Calculated properties

TcNbS4 [Pm, monoclinic]
functional: r²SCAN+rVV10 shifted to the HSE06 gap
calculated absorption onset energy minus bandgap: 0.97 eV
E_onset (direct absorption, α = 10/μm): 2.02 eV
ideal solar cell efficiency for a 0.5 μm thick absorber with direct absorption only: 10.0 %

Ag2Mg9Y3 [Immm, orthorhombic]
functional: r2SCAN meta-GGA
volume: 23.9 Å³/atom